Calculated properties

When the first intermediate in the aqueous cleavage of the Si-Si bond of SiH2(OH)-SiH2PH2 (a cluster model of phosphorus-doped silicon) by HF2⁻ (3 further explicit waters, etchant at 1 mol/L, associative path; at this point: adduct) is calculated with B3LYP-D4/C-PCM, the distance between the central Si and the leaving Si is 2.358 angstrom, the Si–F distance to the incoming group is 1.775 angstrom and the bond angle between the newly attached and departing groups is 89 °. When PF₃ adsorbed on Si-terminated MnP-type RhSi(011) (axes b < a < c) is calculated with detailed balance with unit sticking on optB88-vdW//rev-vdW-DF2 (remark: the same calculation in rev-vdW-DF2 missed its lab check on binding energies), the log10(kd/s⁻¹) for desorption at 200 °C is 4.9, the log10(kd/s⁻¹) for desorption at 300 °C is 6.9 and the log10(kd/s⁻¹) for desorption at 400 °C is 8.2.